Calculated properties

β-trisilicon tetranitride, vacancy on the nitrogen sublattice neighboring a magnesium-for-silicon substitution, N site surrounded by 3 Si atoms averaging 1.74 Å away, m_tot(q = -2) = 1 μB, m_tot(q = -3) = 0 μB
functional: r²SCAN
remark: the pair isn't bound at some charges; such barriers missed their lab check, and real ones can be far lower
ΔEb for electron capture, q = -2 (classical, from potential energy curves along the configuration coordinate): 0.00 eV
Marcus electron-capture barrier, q = -2: 0.00 eV